Crystal	Space group	Functional	Result	observed
CdV4O11	C2/m	r2SCAN meta-GGA	calculated density 3.69 g/cc; formation energy with respect to competing phases 14 meV per atom; atomisation energy per atom 5.55 eV/atom	-
In4S3	C2/m	r2SCAN meta-GGA	calculated density 4.72 g/cc; formation energy with respect to competing phases 33 meV per atom; atomisation energy per atom 3.21 eV/atom	-
Cu$_{2}$FeInSe$_{4}$	P$\bar{4}$m2	r2SCAN meta-GGA	calculated density 5.59 g/cc; formation energy with respect to competing phases 23 meV per atom; atomisation energy per atom 3.57 eV/atom	-
PtSi$_{2}$	Fm$\bar{3}$m	r2SCAN meta-GGA	calculated density 8.71 g/cc; formation energy with respect to competing phases 31 meV per atom; atomisation energy per atom 5.43 eV/atom; DOS(E$_{F}$) 0.25 per eV per atom	-
FeO$_{16}$Pd$_{15}$	Fmmm	r2SCAN+U	calculated density 7.92 g/cc; formation energy with respect to competing phases 28 meV per atom; DOS(E$_{F}$) 0.17 per eV per atom	-
Au$_{2}$BaCu$_{6}$Te$_{3}$	P4mm	r2SCAN meta-GGA	calculated density 8.81 g/cc; formation energy with respect to competing phases 116 meV per atom; atomisation energy per atom 3.55 eV/atom; DOS(E$_{F}$) 0.11 per eV per atom	-
ordered Cd$_{0.5}$Zn$_{0.5}$Br$_{2}$	I4$_{1}$cd	r2SCAN+rVV10	calculated density 4.50 g/cc; formation energy with respect to competing phases 47 meV per atom; atomisation energy per atom 2.47 eV/atom	-
LiN$_{9}$Sc$_{5}$Zr$_{3}$	Fmm2	r2SCAN meta-GGA	calculated density 5.07 g/cc; formation energy with respect to competing phases 15 meV per atom; atomisation energy per atom 6.55 eV/atom; DOS(E$_{F}$) 0.09 per eV per atom	-
MoO$_{6}$Re	Fm$\bar{3}$m	r2SCAN+U	calculated density 5.87 g/cc; formation energy with respect to competing phases 26 meV per atom; DOS(E$_{F}$) 0.16 per eV per atom	-
B$_{2}$Pd$_{5}$	C2/c	r2SCAN meta-GGA	calculated density 10.56 g/cc; formation energy with respect to competing phases 8 meV per atom; atomisation energy per atom 4.95 eV/atom; DOS(E$_{F}$) 0.31 per eV per atom	density 10.684 g/cm³ (X-ray)
BSTi$_{2}$	R$\bar{3}$m	DFT (PBEsol)	calculated density 4.45 g/cc; formation energy with respect to competing phases 196 meV per atom; DOS(E$_{F}$) 0.43 per eV per atom	-
AsCa$_{3}$Se	P3m1	r2SCAN meta-GGA	calculated density 2.76 g/cc; formation energy with respect to competing phases 161 meV per atom; atomisation energy per atom 3.80 eV/atom; DOS(E$_{F}$) 0.29 per eV per atom	-
ordered HgSn$_{0.5}$Si$_{0.5}$P$_{2}$	I$\bar{4}$	r2SCAN meta-GGA	calculated density 6.00 g/cc; formation energy with respect to competing phases 16 meV per atom; atomisation energy per atom 2.86 eV/atom	-
Al$_{3}$AuCs$_{4}$Fe$_{3}$H$_{18}$	R3	r2SCAN+rVV10	calculated density 4.23 g/cc; atomisation energy per atom 2.81 eV/atom	-
copper monoselenide (CuSe)	P4/nmm	r2SCAN meta-GGA	calculated density 6.04 g/cc; atomisation energy per atom 3.34 eV/atom; DOS(E$_{F}$) 0.711 per eV per atom	CuSe (P63/mmc): cohesive energy 603 kJ/mol (heats of formation); CuSe (klockmannite (α), P63/mmc): density 5.99 g/cm³
Cd$_{4}$InO$_{5}$	I4/m	DFT (PBEsol)	calculated density 8.12 g/cc; formation energy with respect to competing phases 65 meV per atom; DOS(E$_{F}$) 0.09 per eV per atom	-
NaSe$_{2}$Ta	P6$_{3}$/mmc	r2SCAN meta-GGA	calculated density 7.45 g/cc; formation energy with respect to competing phases -5 meV per atom; atomisation energy per atom 4.62 eV/atom	-
magnesium antimonide (Mg$_{3}$Sb$_{2}$)	P2$_{1}$3	r2SCAN+rVV10	calculated density 3.61 g/cc; atomisation energy per atom 2.64 eV/atom	Mg3Sb2 (α, P-3m1): density 4.088 g/cm³
dysprosium bismuthide (DyBi)	Fm$\bar{3}$m	r2SCAN+rVV10	calculated density 10.00 g/cc; formation energy with respect to competing phases -271 meV per atom; DOS(E$_{F}$) 0.12 per eV per atom	-
CaBi2O4	Pbam	r2SCAN+rVV10	calculated density 6.73 g/cc; formation energy with respect to competing phases 47 meV per atom; atomisation energy per atom 4.55 eV/atom	-
bismuth antimonide (BiSb)	P4/mmm	r2SCAN+rVV10	calculated density 8.71 g/cc; atomisation energy per atom 2.61 eV/atom; DOS(E$_{F}$) 0.529 per eV per atom	BiSb (R-3m): density 8.392 g/cm³ (284.15 K, specific gravity of Bi-Sb alloy)
Ba$_{2}$O$_{4}$Y	I4/mmm	r2SCAN meta-GGA	calculated density 5.51 g/cc; formation energy with respect to competing phases 115 meV per atom; atomisation energy per atom 5.69 eV/atom; DOS(E$_{F}$) 0.55 per eV per atom	-
Rb$_{12}$Se$_{19}$Th$_{6}$	Cm	r2SCAN+rVV10	calculated density 5.09 g/cc; formation energy with respect to competing phases 37 meV per atom; atomisation energy per atom 4.43 eV/atom	-
MgS$_{4}$Sb$_{2}$	R$\bar{3}$m	r2SCAN+rVV10	calculated density 4.16 g/cc; formation energy with respect to competing phases 76 meV per atom; atomisation energy per atom 3.45 eV/atom	-